Computed values

According to r2SCAN, Sr2MnTaO6 [Fm-3m] has a density of 6.720 g/cm³, a mean distance to the nearest neighbour of 2.145 Å, a lattice constant a of 7.944 Å and a mean distance from the Mn site to its 6 nearest neighbours of 1.995 Å.
According to PBEsol, orthorhombic TiNiSi4 [F222] (cell parameters taken from TiNiGe4) has a density of states within about 0.2 eV of the Fermi level of 0.547 states/eV per atom.